Relaxed structures from a DFT study of an O vacancy near the interface of SiO2 on Si0.75Ge0.25(001) strained to Si

They can include metastable forms and reference structures, such as a clean host or a free molecule. Learned potentials proposed many of the starting structures, and made any amorphous part.

A reaction's end (Ge20H8O69Si113), relaxed in HSE06:
210
Lattice="10.8886 0 0 0 10.8886 0 0.5327 0.1803 30.2467" pbc="T T T"
O 2.815 8.204 0.176
O 8.316 2.725 0.273
Si 1.661 7.106 0.614
Si 1.286 1.287 0.723
Si 4.413 4.129 0.655
Si 3.933 9.327 0.652
Si 7.245 1.577 0.782
Si 7.46 7.394 0.788
Si 9.153 9.122 0.767
Si 9.436 3.79 0.854
Si 2.821 5.43 1.863
Si 2.817 0.043 1.991
Si 8.32 5.536 1.989
Si 0.098 8.21 1.982
Si 5.582 8.216 1.959
Si 5.678 2.778 2.072
Si 8.289 10.864 2.11
Si 0.043 2.613 2.185
Si 4.204 1.417 3.339
Si 1.5 4.081 3.322
Si 4.202 6.794 3.274
Si 6.993 4.165 3.413
Si 9.696 6.821 3.39
Si 1.464 9.562 3.361
Si 6.849 9.566 3.419
Si 9.606 1.295 3.532
Si 2.869 2.778 4.72
Si 2.867 8.187 4.667
Si 8.292 8.204 4.718
Ge 5.502 0.038 4.798
Si 8.305 2.773 4.79
Ge 0.139 5.423 4.765
Ge 5.526 5.463 4.757
Ge 0.116 10.835 4.851
Ge 1.528 6.85 6.138
Si 4.146 9.519 6.149
Ge 1.51 1.415 6.16
Ge 6.922 1.429 6.186
Si 4.177 4.099 6.169
Si 9.655 4.078 6.186
Ge 6.936 6.86 6.154
Si 9.599 9.495 6.201
Si 8.295 5.448 7.525
Si 5.533 8.216 7.535
Si 10.994 8.171 7.535
Si 2.837 10.893 7.537
Si 11.003 2.746 7.565
Si 5.536 2.78 7.554
Si 2.856 5.468 7.555
Si 8.283 10.904 7.555
Si 4.172 1.406 8.874
Si 9.625 1.394 8.922
Si 1.495 4.092 8.903
Si 6.937 4.105 8.901
Si 9.637 6.814 8.882
Si 4.191 6.859 8.918
Si 1.468 9.533 8.887
Si 6.902 9.557 8.901
Si 8.28 8.18 10.22
Si 2.871 2.765 10.271
Si 8.28 2.766 10.295
Ge 10.976 5.427 10.279
Ge 5.559 5.462 10.29
Si 2.838 8.233 10.284
Ge 5.513 10.94 10.274
Ge 10.988 10.882 10.292
Si 9.581 9.498 11.634
Ge 1.527 1.393 11.678
Ge 6.871 1.446 11.719
Si 4.207 4.091 11.695
Si 9.615 4.09 11.712
Ge 1.498 6.813 11.671
Ge 6.958 6.852 11.702
Si 4.148 9.612 11.693
Si 11.019 2.744 13.022
Si 10.92 8.136 12.991
Si 5.538 8.269 12.987
Si 8.215 10.844 12.983
Si 8.277 5.434 13.123
Si 2.9 5.457 13.062
Si 5.515 2.816 13.181
Si 2.865 10.964 13.162
Si 9.592 1.33 14.232
Si 1.411 9.472 14.286
Si 1.531 4.069 14.377
Si 4.24 6.932 14.356
Si 6.854 9.559 14.42
Si 9.613 6.826 14.46
Si 4.166 1.507 14.626
Si 6.897 4.168 14.573
Si 10.879 10.776 15.537
Si 8.346 2.661 15.697
Ge 11.083 5.452 15.744
Si 2.77 8.186 15.682
Si 8.227 8.209 15.768
Ge 5.613 5.766 15.921
Ge 5.58 10.954 15.921
Si 2.983 3.106 16.005
O 1.037 0.851 16.349
Si 10.073 3.653 16.914
Si 1.954 6.443 17.008
Si 9.453 9.696 17.012
Si 3.956 9.617 17.08
Si 7.363 1.119 17.176
Si 3.958 4.794 17.286
Si 0.765 2.02 17.426
O 2.273 2.62 17.466
Ge 6.934 7.171 17.489
O 8.429 10.838 17.643
H 3.042 10.527 17.824
O 5.17 3.878 18.068
O 10.197 8.844 18.213
H 9.666 4.026 18.28
O 6.929 1.964 18.506
O 1.239 6.944 18.458
Si 5.351 8.575 18.591
O 11.14 1.319 18.791
Si 6.367 3.398 19.006
O 7.584 4.474 19.137
O 3.262 4.903 19.117
Si 10.753 7.575 19.061
O 9.632 6.395 19.152
H 2.479 5.436 19.313
Si 8.048 6.025 19.349
O 5.942 9.859 19.454
H 3.333 4.158 19.749
O 4.739 7.558 19.744
Si 10.89 1.257 20.37
O 5.769 3.187 20.49
O 11.122 8.131 20.539
O 9.313 1.193 20.766
O 7.789 6.338 20.941
Si 5.632 10.42 20.939
O 0.684 10.776 20.915
O 4.657 0.82 20.974
O 0.654 2.591 20.993
O 3.246 3.014 21.138
Si 4.723 2.376 21.389
Si 4.57 7.69 21.35
Si 10.932 9.408 21.505
O 7.023 10.886 21.593
O 1.603 4.948 21.696
O 3.06 7.231 21.711
O 9.339 9.652 21.719
Si 8.593 0.195 21.83
Si 1.795 3.325 21.842
O 4.888 9.229 21.759
O 5.566 6.727 22.17
Si 7.055 6.143 22.374
Si 2.353 6.08 22.595
O 6.989 4.585 22.832
O 5.196 2.586 22.916
O 0.747 9.136 22.924
O 8.788 0.803 23.306
O 1.689 2.759 23.335
O 3.501 5.258 23.374
O 7.755 6.973 23.578
O 1.363 6.722 23.681
Si 6.218 3.51 23.772
H 2.094 3.213 24.081
Si 0.668 8.104 24.155
O 7.235 2.532 24.544
O 10.04 7.774 24.519
Si 8.103 1.179 24.709
O 5.362 4.32 24.883
Si 3.957 5.102 24.908
Si 8.595 7.241 24.935
O 7.164 10.824 25.185
O 1.394 8.732 25.431
O 2.769 4.203 25.559
O 4.096 6.552 25.58
O 9.315 1.473 25.733
O 8.734 5.843 25.753
O 7.944 8.387 25.885
O 5.43 8.836 25.982
Si 6.871 9.569 26.175
H 2.872 10.644 26.154
O 0.758 2.71 26.394
Si 4.537 7.663 26.673
Si 2.147 9.472 26.654
Si 10.15 2.255 26.865
Si 2.032 3.583 26.863
O 9.355 3.632 27.207
Si 8.97 5.211 27.226
O 3.213 8.385 27.258
O 3.112 2.643 27.602
O 5.287 4.173 27.666
O 6.911 10.194 27.674
O 1.613 4.804 27.818
O 5.383 6.851 27.799
O 1.064 9.96 27.755
O 10.178 6.045 27.937
O 5.364 1.468 27.994
O 7.596 5.386 28.049
O 10.337 1.196 28.081
Si 4.566 2.844 28.272
Si 6.019 5.463 28.349
Si 6.146 0.253 28.744
Si 0.573 5.548 28.802
Si 11.022 10.787 28.79
O 9.927 9.777 29.436
O 1.382 6.74 29.53
H 7.715 7.334 29.6
O 5.096 10.221 29.562
O 7.212 0.959 29.72
O 4.419 3.15 29.853
O 10.902 4.478 29.863
H 2.38 2.437 30.029
O 5.781 5.373 29.952
O 0.992 0.384 30.061

A reaction's end (Ge20H8O69Si113), relaxed in HSE06:
210
Lattice="10.8886 0 0 0 10.8886 0 0.5327 0.1803 30.2467" pbc="T T T"
O 2.81 8.212 0.185
O 8.312 2.732 0.281
Si 4.403 4.138 0.648
Si 1.655 7.114 0.619
Si 1.278 1.294 0.726
Si 3.926 9.336 0.66
Si 7.239 1.584 0.785
Si 7.451 7.403 0.792
Si 9.145 9.13 0.77
Si 9.429 3.799 0.86
Si 2.817 5.438 1.867
Si 2.81 0.052 1.995
Si 8.311 5.545 1.992
Si 0.09 8.218 1.984
Si 5.576 8.226 1.966
Si 5.669 2.787 2.069
Si 8.284 10.872 2.114
Si 0.04 2.624 2.19
Si 4.199 1.426 3.339
Si 1.496 4.091 3.327
Si 4.196 6.801 3.279
Si 6.985 4.171 3.411
Si 9.689 6.829 3.391
Si 1.458 9.57 3.362
Si 6.845 9.574 3.425
Si 9.603 1.303 3.535
Si 2.867 2.785 4.723
Si 2.861 8.196 4.669
Si 8.289 8.211 4.722
Ge 5.497 0.048 4.801
Si 8.3 2.782 4.79
Ge 0.132 5.433 4.767
Ge 5.523 5.469 4.759
Ge 0.113 10.843 4.854
Ge 1.52 6.861 6.139
Ge 1.508 1.422 6.162
Ge 6.918 1.438 6.188
Si 4.178 4.104 6.171
Si 9.65 4.086 6.187
Ge 6.933 6.866 6.157
Si 4.141 9.528 6.151
Si 9.598 9.501 6.202
Si 2.852 5.476 7.544
Si 8.293 5.455 7.531
Si 5.529 8.223 7.534
Si 10.991 8.182 7.544
Si 2.835 10.902 7.543
Si 5.536 2.786 7.563
Si 10.999 2.754 7.564
Si 8.282 10.911 7.55
Si 4.173 1.411 8.884
Si 9.622 1.398 8.918
Si 1.499 4.101 8.893
Si 6.939 4.112 8.912
Si 9.633 6.821 8.889
Si 4.18 6.865 8.908
Si 1.465 9.546 8.896
Si 6.904 9.565 8.895
Si 8.273 8.192 10.222
Si 2.867 2.778 10.27
Si 8.285 2.764 10.3
Ge 10.988 5.431 10.272
Ge 5.542 5.47 10.282
Si 2.839 8.239 10.283
Ge 5.522 10.941 10.278
Ge 10.984 10.899 10.301
Si 9.573 9.513 11.637
Ge 1.524 1.417 11.685
Ge 6.875 1.446 11.73
Si 4.203 4.097 11.7
Si 9.646 4.079 11.701
Ge 1.498 6.824 11.67
Ge 6.93 6.868 11.688
Si 4.161 9.605 11.692
Si 8.269 5.425 13.042
Si 10.916 8.149 12.983
Si 5.534 8.275 13.025
Si 8.217 10.851 13.007
Si 2.881 0.087 13.13
Si 11.037 2.76 13.07
Si 2.9 5.47 13.066
Si 5.506 2.814 13.184
Si 1.425 9.505 14.248
Si 9.595 1.332 14.266
Si 1.559 4.115 14.427
Si 9.553 6.823 14.383
Si 4.227 6.923 14.391
Si 6.941 4.164 14.517
Si 6.853 9.576 14.46
Si 4.158 1.491 14.628
Si 10.915 10.78 15.546
Si 8.322 2.654 15.722
Ge 10.956 5.457 15.689
Si 2.763 8.242 15.664
Si 8.232 8.183 15.76
Ge 5.714 5.774 15.863
Ge 5.582 0.095 15.973
Si 3.002 3.077 16.043
O 1.051 0.883 16.352
Si 10.046 3.656 16.919
Si 1.627 6.662 16.941
Si 9.489 9.65 16.989
H 2.663 5.624 17.125
Si 3.956 9.627 17.103
Si 7.408 1.099 17.249
Si 4.525 4.373 17.251
Si 0.75 2.039 17.444
O 2.239 2.685 17.487
Ge 6.957 7.149 17.515
O 8.443 10.769 17.548
O 5.699 3.321 17.715
H 3.043 10.52 17.867
H 9.674 4.078 18.276
O 10.088 8.886 18.306
O 1.144 7.12 18.436
Si 5.355 8.56 18.597
O 7.304 1.778 18.742
O 4.084 4.934 18.725
O 11.103 1.298 18.776
H 3.939 5.866 18.902
Si 6.602 3.203 19.052
Si 10.681 7.637 19.146
O 7.661 4.424 19.221
O 9.619 6.408 19.219
Si 8.05 5.996 19.399
O 5.969 9.824 19.457
O 4.691 7.555 19.74
Si 10.88 1.28 20.369
O 5.736 3.142 20.394
O 11.09 8.164 20.615
O 9.312 1.212 20.791
O 4.657 0.806 20.922
O 0.635 2.638 20.921
Si 5.639 10.42 20.931
O 0.682 10.809 20.935
O 7.749 6.358 20.964
O 3.22 2.962 21.215
Si 4.697 2.368 21.346
Si 4.539 7.7 21.36
Si 10.932 9.459 21.565
O 7.021 10.886 21.598
O 1.58 4.984 21.652
O 3.026 7.277 21.719
Si 1.768 3.364 21.798
O 4.891 9.232 21.751
O 9.342 9.691 21.787
Si 8.582 0.228 21.856
O 5.526 6.726 22.173
Si 7.015 6.15 22.396
Si 2.312 6.097 22.563
O 6.972 4.59 22.837
O 5.252 2.554 22.856
O 0.76 9.194 22.978
O 8.752 0.859 23.322
O 1.529 2.836 23.301
O 3.458 5.284 23.358
O 7.701 6.984 23.603
O 1.321 6.737 23.656
Si 6.196 3.502 23.761
H 1.965 3.256 24.046
Si 0.644 8.11 24.165
O 10.002 7.795 24.486
O 7.204 2.557 24.59
Si 8.075 1.205 24.734
O 5.306 4.303 24.851
Si 3.918 5.114 24.885
Si 8.572 7.255 24.939
O 7.145 10.837 25.197
O 1.347 8.682 25.481
O 2.729 4.231 25.554
O 4.09 6.557 25.572
O 9.289 1.481 25.761
O 8.732 5.86 25.76
O 7.933 8.399 25.901
O 5.418 8.844 25.984
H 2.838 10.621 26.122
Si 6.857 9.578 26.181
O 0.746 2.713 26.403
Si 4.527 7.664 26.668
Si 2.127 9.457 26.662
Si 10.139 2.265 26.878
Si 2.02 3.593 26.857
O 9.351 3.647 27.222
Si 8.967 5.226 27.231
O 3.208 8.386 27.267
O 3.112 2.656 27.584
O 5.296 4.176 27.663
O 6.898 10.197 27.684
O 1.607 4.802 27.833
O 5.376 6.855 27.795
O 1.068 9.972 27.775
O 10.177 6.059 27.944
O 5.356 1.475 28.002
O 10.333 1.207 28.097
O 7.595 5.404 28.058
Si 4.561 2.854 28.265
Si 6.017 5.472 28.346
Si 6.138 0.261 28.749
Si 0.569 5.556 28.807
Si 11.014 10.795 28.801
O 9.916 9.782 29.44
O 1.379 6.748 29.536
H 7.703 7.345 29.605
O 5.089 10.233 29.574
O 7.207 0.965 29.725
O 4.401 3.166 29.846
O 10.895 4.492 29.874
H 2.369 2.433 30.019
O 5.773 5.383 29.951
O 0.971 0.384 30.085
